Calculated properties

According to rev-vdW-DF2, Al(N(CH3)2)F2 on the Al-terminated Al3Ta(110) surface (remark: this method missed its lab check) has an adsorption energy (negative if bound) of -2.75 eV and a formation energy (against Al(s), CH4(g), NH3(g), HF(g) and H2(g)) of -3.73 eV.
According to RPBE-D3//r2SCAN+rVV10, SiPh(OMe)3 adsorbed on hydroxylated monoclinic HfO2(-111), with 2.3 terminal OH and 2.3 bridging OH per nm² (coverage 0.76 per nm², intact) (remark: not checked against measurements) has an adsorption energy (negative if bound) of -1.71 eV.
At the rev-vdW-DF2 level, N2O on Mo(110) precovered with 0.5 ML O in threefold hollow sites, (2×1) cell (coverage 0.89 per nm², intact) (remark: not checked against measurements; at best metastable, as a reacted form is lower in r2SCAN+rVV10) shows an adsorption energy (negative if bound) of -0.96 eV.
At the RPA+rSE@PBEsol//r2SCAN+rVV10 level, PH3 on hydroxylated α-Al2O3(0001) with 15.3 bridging OH per nm² (coverage 0.73 per nm², intact) (remark: not checked against measurements) shows an adsorption energy (negative if bound) of -0.29 eV.
At the ωB97M-V//r2SCAN+rVV10 level, the ZrCl4 adsorption complex on Si0.5Ge0.5(100)-(2x1) at an hydrogen coverage of one atom per dimer atom (coverage 0.82 per nm², intact) (remark: not checked against measurements; one random arrangement of the alloy) shows an adsorption energy (negative if bound) of -0.65 eV.
According to vdW-DF2, tricarbonyl(2,3-dimethylbutadiene)ruthenium adsorbed on TiN(111), with a full layer of O in the places of the next N, and H on one O in three (coverage 1.08 per nm², intact) (remark: not checked against measurements; an idealized termination) has an adsorption energy (negative if bound) of -0.71 eV.
At the HSE06-D3//r2SCAN+rVV10 level, H2O adsorbed on α-cristobalite SiO2(101) with 4.9 Si-CH3 per nm² (coverage 0.61 per nm², intact) (remark: not checked against measurements) shows an adsorption energy (negative if bound) of -0.33 eV.
According to RPBE-D3//r2SCAN+rVV10, ZrCl4 at the mono-H-terminated Si(110) surface, one H per topmost Si (coverage 0.80 per nm², intact) (remark: not checked against measurements) has an adsorption energy (negative if bound) of -0.40 eV.
At the r2SCAN+rVV10 level, Cl2-adsorbed hydroxylated bixbyite Y2O3 (111) surface, 3.1 bridging OH groups/nm² (coverage 0.52 per nm², intact) (remark: not checked against measurements; partly dissociated, with a bond stretched by over 18%) shows an adsorption energy (negative if bound) of -1.36 eV.
According to rev-vdW-DF2, Hf(NEt2)4 adsorbed on Ru(0001), with a full layer of H in fcc hollows (coverage 0.63 per nm², intact) (remark: not checked against measurements; at best metastable, as a reacted form is lower in r2SCAN+rVV10) has an adsorption energy (negative if bound) of -1.10 eV.
At the RPBE//rev-vdW-DF2 level, CpH adsorbed on Si-terminated NiSi2(111) (remark: the same calculation in rev-vdW-DF2 missed its lab check) shows an adsorption energy (negative if bound) of -0.45 eV and a formation energy (against CH4(g) and H2(g)) of 6.05 eV.
According to RPA@PBEsol//r2SCAN+rVV10, AlCl3 adsorbed on bare rutile TiO2(110) (coverage 0.87 per nm², intact) (remark: not checked against measurements; depends on the slab's thickness; counts from the monomer, though the vapour can be largely dimers) has an adsorption energy (negative if bound) of -2.21 eV.
According to rev-vdW-DF2//r2SCAN+rVV10, C2H6 adsorbate on a bare germanium (100) substrate, p(2×2) buckled-dimer surface (coverage 0.78 per nm², intact) (remark: the same calculation in r2SCAN+rVV10 missed its lab check) has an adsorption energy (negative if bound) of -0.25 eV.
At the RPBE-D3//r2SCAN+rVV10 level, EtCOOH adsorbed on hydroxylated monoclinic ZrO2(-111), with 4.5 bridging OH per nm² (coverage 0.75 per nm², intact) (remark: not checked against measurements; at best metastable, as a reacted form is lower in r2SCAN+rVV10; a bond of the surface opens) shows an adsorption energy (negative if bound) of -1.24 eV.
According to r2SCAN+rVV10, clean InP(110) with adsorbed Si2Cl6 (coverage 0.68 per nm², intact) (remark: this method missed its lab check; at best metastable, as a reacted form is lower in r2SCAN+rVV10) has an adsorption energy (negative if bound) of -1.14 eV.